Calculated properties

[DFT (r2SCAN)] Cd₄SnSe₅ (cadmium tin selenide) in C2/m, neutral Cd monovacancy (VCd) (site 1 of 2), 30 atoms per supercell: electronic density of states near the Fermi level (within about 0.4 eV) = 0.181 states/eV per atom
[HSE06+D3(BJ)] Zr2Sn3S5Se5 in P3m1, I substituting for Se (site 5 of 5), 1 in 15 (remark: doubtful: it includes the strain energy of another functional's geometry): energy of substitution = 0.22 eV
[r²SCAN+rVV10+SOC] Sn₃PbSe₂Te₂ in Fmm2: formation energy per atom = -0.35 eV atom⁻¹
[PBEsol+D3(BJ)] Mg2SiO4 in Fd-3m, Zn substituting for Si, 1 in 8 (remark: doubtful: it includes the strain energy of another functional's geometry): energy of substitution = 8.58 eV
[DFT (r2SCAN)] NiAs-type TiSe, vanadium substitutional on Ti, on 1 of 18 sublattice sites: electronic density of states near the Fermi level (within about 0.4 eV) = 0.692 states/eV per atom
[HISS] SrMg₂Rh₂ intermetallic in I4/mmm, neutral Rh monovacancy (VRh), 25 atoms per supercell: electronic density of states near the Fermi level (within about 0.4 eV) = 0.312 states/eV per atom
[r²SCAN+SOC] Sc₄AgAl₃ intermetallic in Pmmm, neutral Sc-on-Al antisite defect (ScAl) (site 1 of 2), 32 atoms per supercell: electronic density of states near the Fermi level (within about 0.4 eV) = 0.750 states/eV per atom
[DFT (LDA)] Mn₂B (manganese boride) in I4/mcm, Mo substitutional on Mn (MoMn), on 1 of 16 sublattice sites: electronic density of states near the Fermi level (within about 0.4 eV) = 0.967 states/eV per atom, net magnetic moment of the simulation cell (spin only) = 0.062 μB, largest local magnetic moment (spin contribution) = 0.092 μB
[HISS] In2Sb2Se3Te3 in P1: calculated band gap = 0.00 eV
[rVV10] W2STe3 in Pmn21, neutral S-on-W antisite (next to 6 Te), 24-atom cell, from the pure elements: formation energy = 1.38 eV
[DFT (r2SCAN)] RbCuO₂ (rubidium copper oxide) in Cmcm, (1 0 0) slab, 7.3 Å thick: calculated smallest direct gap = 0.903 eV
[DFT (LDA)] MnPt₂Al intermetallic in P4/mmm, (1 1 0) slab, 16.1 Å thick (remark: not the ground state): E_vac − EF = 4.96 eV
[r²SCAN-L] SrAg₅Se₄ (strontium silver selenide) in Immm (remark: doubtful: it includes the strain energy of another functional's geometry): formation energy per atom = -0.48 eV atom⁻¹
[hybrid DFT (HSE06)] Na₂TaBiO₆ (sodium tantalum bismuth oxide) in R3, Pb substitutional on Na (PbNa) (site 2 of 2), on 1 of 8 sublattice sites: calculated electronic gap between occupied and empty levels = 0.000 eV
[r²SCAN+D3(BJ)-ATM] ZrVAg₂Ga₄ intermetallic in P4mm: calculated band gap = 0.00 eV
[DFT (r2SCAN)] LaVO₃ (lanthanum vanadium oxide) in R3̄c, neutral vanadium monovacancy (v_V), 30 atoms per supercell (remark: not the ground state): average outward displacement of the defect's nearest neighbors = 0.162 angstrom, maximum host-atom displacement = 0.273 angstrom
[MACE-MPA-0 (machine-learned potential)] W5Mo7 in C2/m: cell volume per atom = 15.8 Å^3/atom
[hybrid DFT (HSE06)] ScPt3Ga3 in R-3, (0001) surface, 11.7 Å film: E_vac − EF = 2.90 eV
[DFT (r2SCAN)] Nb₂RhS₆ (niobium rhodium sulfide), neutral Rh monovacancy (VRh) in a sheet, 45 atoms per supercell: z_max − z_min of the atomic positions = 3.686 angstrom, average outward displacement of the defect's nearest neighbors = 0.104 angstrom, maximum host-atom displacement = 0.261 angstrom
[MACE-MPA-0+D3(BJ) (machine-learned potential)] GaAlSeS in P3̄m1, nanosheet, 1-layer: cleavage energy Ecl = 0.29 J m-2
[HSE06+D3] HgPF₆Br in P1, nanosheet, layer count 2: electron band mass = 0.45 m_0
[rVV10] Sb₂S₃ in P2₁/m, nanosheet, layer count 3: calculated smallest direct gap = 0.955 eV; vs experiment: bulk Sb2S3 (Pnma): smallest direct gap = 1.72 eV (single crystal, optical absorption)
[PBEsol+SOC] TlMnAsI₆ in P312: net magnetic moment μ = 0.55 μB per atom
[DFT (PBEsol)] Sc6GaN7 in I4/mmm, C substituting for N (site 1 of 4), 2.86% C: calculated electronic gap between occupied and empty levels = 0.000 eV
[DFT (r2SCAN)] Ag₄Si (silver silicide) in Cc, Al substitutional on Si (AlSi), on 1 of 6 sublattice sites (remark: doubtful): energy of substitution = 0.04 eV
[SOGGA] LaAg₂Sn intermetallic in P6₃/mmc, (112̄0) slab, 11.9 Å thick (remark: doubtful: it includes the strain energy of another functional's geometry): surface energy σ = 1.09 J m-2
[HISS] Ru₂CoPtAl₄ intermetallic in Cmmm, neutral Ru-on-Pt antisite defect (RuPt), 32 atoms per supercell: electronic density of states near the Fermi level (within about 0.4 eV) = 0.229 states/eV per atom, degree of spin polarisation around EF = -12.17 %, net magnetic moment of the simulation cell (spin only) = 3.804 μB, largest local magnetic moment (spin contribution) = 1.519 μB
[DFT (r2SCAN)] NbIr₄Al₅ intermetallic in P4/mmm, (1 1 0) slab, 4.2 Å thick: electronic density of states near the Fermi level (within about 0.2 eV) = 0.510 states/eV per atom
[MVS] Sc2GaSn3, (001) film, about 8 Å thick (on the ordered crystal's own axes), with Al for the outermost Sn (remark: doubtful): electronic density of states near the Fermi level (within about 0.2 eV) = 0.889 states/eV per atom
[EAM (force field)] Ag₃Al intermetallic in R3̄m, (112̄0) slab, 4.3 Å thick: surface energy σ = 1.14 J m-2
[HISS] In₃PAs₂ in P3̄m1, neutral In monovacancy (VIn) (next to 6 As), 24 atoms per supercell: electronic density of states near the Fermi level (within about 0.4 eV) = 0.436 states/eV per atom
[PET-OMAD-S (machine-learned potential)] SrMg2Ag4 in I4/mmm, (100) surface, 14.3 Å film: surface energy σ = 0.97 J m-2